## Mg/Nb co-substituted wurtzite GaN with cation-site fractions of 4.17% Mg and 2.08% Nb, stress-free, Ga45Mg2NbN48 SQS supercell, one configuration
PBEsol results
remark: not checked against measurements
ε⊥^S (static, E ⊥ c): 10.43
low-frequency dielectric constant for E ∥ c, clamped cell: 11.74

## amorphous InZnO_x (In/Zn = 1/3), In atom (with a share of the trapped electrons; neighbours O at 2.17, 2.22, 2.26 and 2.49 Å; nearest metal Zn at 3.07 Å; 3.99 Å from the defect) at interstitial H (charge -1; as a hydroxyl; nearest metals Zn at 2.2 Å, In at 2.4 Å, Zn at 2.5 Å, In at 2.6 Å and Zn at 2.6 Å)
r2SCAN results
remark: a learned potential made the glass; it may ionize in a larger cell; metals trap two of the electrons, and in HSE06 such forms are almost never as stable as charge +1; includes a lasting rearrangement of the glass
ns(defect) − ns(no defect) within the same atom's sphere: 0.21

## aqueous half-reaction [CrO2(OH)2] + 2 H2O + 3 H⁺ + 3 e⁻ ⇌ [Cr(OH)3(H2O)3]
PBE0-D3(BJ)/SMD//B3LYP-D4 with 12 explicit outer waters results
remark: the method's mean absolute error on like measurements is 0.19 V; a species often fell apart among outer waters
E°_red (vs. SHE): 1.40 V

## gaseous Si(OH)2(OEt), name: ethoxodihydroxosilicon
binary-encounter-Bethe (BEB) theory on Hartree-Fock orbitals with an ωB97M-V threshold results
remark: not checked against measurements
⟨σ_ion v⟩ for Maxwellian electrons at kT_e = 2 eV: 3.3e-16 m³/s
⟨σ_ion v⟩ for Maxwellian electrons at kT_e = 3 eV: 2.2e-15 m³/s
⟨σ_ion v⟩ for Maxwellian electrons at kT_e = 5 eV: 1.4e-14 m³/s
⟨σ_ion v⟩ for Maxwellian electrons at kT_e = 10 eV: 7.6e-14 m³/s

## amorphous In-Ga-Zn oxide (In:Ga:Zn = 1:1:2), O atom (bonded to 1 In, 1 Ga and 2 Zn at 1.89 to 2.16 Å), defect-free, quenched sample 5
r2SCAN with semicore states results
remark: such values missed their lab check; a learned potential made the glass
C_Q (e²qQ/h) of ¹⁷O: -2.46 MHz

## gas-phase dissociative electron attachment e⁻ + AlMe(NH2) → Al(NH2) + CH3⁻
ωB97M-V//ωB97X-D3(BJ) results
remark: not checked against measurements
thermochemical threshold at 0 K: 1.47 eV

## α-Al2O3(0001) (hydroxylated, 15.3 μ-OH/nm²), ordered monolayer of the aminosilane C15H35NSi (O-H* + R-SiMe2(NMe2) → O-SiMe2R* + HNMe2, R = undecyl), molecules packed at 3.41 per nm², 2 to a cell
BEEF-vdW on rev-vdW-DF2 geometries results
remark: not checked against measurements
reaction energy per molecule relative to the uncoated surface and gas-phase molecules (negative = favorable): 0.52 eV

## nitrided SiO2 on the polar faces of 4H-SiC, C atom (bonded to 1 O at 1.43 Å and 3 Si at 1.88 to 1.95 Å; bonded to the added O; 0.7 Å into the 4H-SiC from the interface at the C face (000-1) of 4H-SiC) at interstitial O (charge -2; 0.6 Å into the amorphous SiO2 from the interface at the C face (000-1) of 4H-SiC) in a stack
HSE06 results
remark: one small model of the interface; a lower structure may be missing
carbon partial atomic charge (IAO scheme, ground state): -0.59 e

## 4H-carborundum, C_i, 4H polytype, charge +1, spin 1/2, about C1 symmetry, nucleus: C with 4 Si at 1.84 to 1.90 Å, 3.68 Å from the atom with the most spin, mean of 2 alike
r2SCAN on HSE06 geometries results
remark: in a test radical the isotropic part was over 25% off the all-electron value
¹³C Fermi contact term a: 19.4 MHz
¹³C anisotropic hyperfine parameter b (A∥ = a + 2b): 3.43 MHz

## the reaction SiHOC(CH3)(CHC(CH3)(O))* → acac* + SiH* on Si-terminated IrSi(011) (axes b < a < c), acac: acetylacetonate
optB88-vdW//rev-vdW-DF2 results
remark: not checked against measurements
reaction energy at infinite separation of the adsorbed species: 0.95 eV

## association complex formed by Ta(CH3)3Cl2 and BH3 in the gas phase before they exchange ligands to yield TaH(CH3)2Cl2 and BH2CH3, singlet state
ωB97X-D3(BJ) results
r(B–C) for the bond made in the reaction: 3.15 Å
Mayer bond order (MBO) of the B–C bond created during the reaction: 0.00

## gaseous tris(diethylamido)gallium (Ga(NEt2)3), C atom (bonded to 2 H, N and C; one of 6 alike), single molecule in vacuum
r2SCAN ΔSCF on r2SCAN+rVV10 geometries results
remark: its lab check passed, but lacked some of these elements
C 1s CEBE (vs. vacuum, calibrated to one measured line): 290.86 eV
C 1s chemical shift referenced to the carbon atom bonded to 4 H in the free CH4 molecule: 0.02 eV
ΔBE_initial(C 1s) vs. C bonded to 4 H in CH4(g): 1.10 eV
core-hole screening part of the C 1s CLS relative to C coordinated to 4 H in an isolated CH4 molecule: -1.08 eV

## β-Ga2O3(010), hydroxylated, terminal OH 5.8 nm⁻², bridging OH 5.8 nm⁻², reaction O-H* + SnBr4 → O-SnBr3* + HBr (first ligand exchange), 1.37 nm² slab cell
transition-state theory on rev-vdW-DF2//r2SCAN+rVV10 results
remark: r2SCAN+rVV10 missed its lab check on barriers; a higher saddle may lie on the way; a lower path may exist; the products lie above the transition state
log10 of the surface reaction rate constant in s⁻¹, starting from the adsorbed state, at 400 °C: 3.6

## monoclinic zirconium(IV) oxide, As_O, charge +2, spin 1/2, on the O site with 3 Zr at a mean 2.09 Å, about C1 symmetry, nucleus: Zr with 6 O at 2.05 to 2.21 Å and 1 As at 2.58 Å, 2.58 Å from the atom with the most spin
HSE06 results
remark: this charge is never the stable one
spin-up minus spin-down electron count in the atom's Voronoi cell: 0.057 electrons
s-projected spin magnetization within the atom's PAW sphere: 0.005 electrons
p-projected spin magnetization within the atom's PAW sphere: 0.002 electrons
Nd↑ − Nd↓ in the atom's PAW sphere: 0.031 electrons
f-orbital spin population in the atom's PAW sphere: 0.001 electrons

## clean TiN(100) with adsorbed Co(CO)3(NO), intact molecule, surface coverage 0.86 nm^-2
rev-vdW-DF2 results
remark: the same calculation in r2SCAN+rVV10 missed its lab check; partly dissociated, with a bond stretched by over 18%
adsorption energy (negative if bound): -1.93 eV

## zinc-blende-type Ga0.75Sc0.25N alloyed with B at a cation fraction of 4.17%, stress-free, Ga34Sc12B2N48 SQS supercell, one configuration
PBEsol results
remark: not checked against measurements
energy relative to the wurtzite-type (B4) structure: 39.1 meV per formula unit

## monoclinic hafnium(IV) oxide (P21/c), Mo_Hf, charge -1, spin 3/2, about C1 symmetry, nucleus: Hf with 7 O at 2.05 to 2.26 Å, 3.38 Å from the atom with the most spin
DD-PBE0 on HSE06 geometries results
remark: hardly checked against measurements for such a metal; the isotropic part lacks core polarization
¹⁷⁷Hf Fermi contact hyperfine interaction: 4.24 MHz
axial hyperfine constant b of hafnium-177 with A∥ = a + 2b: -0.13 MHz

## low-density a-InGaZnO4 (5.53 g/cm³) with interstitial O, net charge -1, O-In bond distances: 2.04/2.06/2.11 Å
r2SCAN results
remark: a learned potential made the glass
Bader charge q_Bader of that O: -1.24 e

## Hf0.5Zr0.5O2 with the monoclinic P21/c structure and 6.25% cationic substitution by Ti, on a (001) polar-phase template at -3% epitaxial strain, in its own energetically favored orientation, one Hf15Zr15Ti2O64 quasirandom configuration
r2SCAN+rVV10 results
remark: not checked against measurements
energy referenced to the polar Pca21 film: -37.6 meV per formula unit

## (101)-oriented alpha-cristobalite SiO2 with 4.9 Q3 Si-OH surface sites per nm², band of the twist of CH2 bonded to two C (mixed with the rock of CH3 bonded to C; bend of CH bonded to two C and Ru; one mode per cell) at the reacting site after the step O-H* + Ru(EtCp)(dmpd) → O-Ru(EtCp)* + Hdmpd (dmpd = 2,4-dimethylpentadienyl), lateral cell size 1.6 nm²
rev-vdW-DF2 results
remark: not checked against measurements; the product may have lower forms
IR intensity per cell from the dynamic dipole normal to the surface: 1.0 km/mol

## [Se(OH)3]⁺(aq), trigonal pyramidal, S = 0
B3LYP-D4/C-PCM with 12 explicit outer waters results
d_avg(Se–OH): 1.733 Å
average number of solute–outer water hydrogen bonds with the solute as donor: 3
mean number of H-bonds accepted by the solute from the outer waters: 1.5

## gas-phase ion-pair formation e⁻ + InMe2(NH2) → InMe(NH2)⁺ + CH3⁻ + e⁻
PBE0-D3(BJ)//ωB97X-D3(BJ) results
remark: not checked against measurements
thermochemical threshold at 0 K: 8.91 eV

## PtAl (P213), free-standing 0.49 nm thick (100) film, 4 atomic layers, both faces Al/Pt-terminated and cut 0.92 Å above the next Al/Pt layer
r2SCAN results
remark: this method missed its lab check on elements' work functions
work function Φ: 4.78 eV

## cyclo[CH(SiI)CHCHCHCH] adsorbed on Sc/Si-terminated ScSi(010) (axes c < a < b)
rev-vdW-DF2 results
remark: some starts fell apart, so it may be short-lived
net adsorbate charge (Bader partitioning of the electron density): -1.14 e
ΔΦ (after minus before adsorption) at one adsorbate per 1.16 nm²: 1.03 eV
highest unscaled harmonic adsorbate frequency ω_max: 3130 cm-1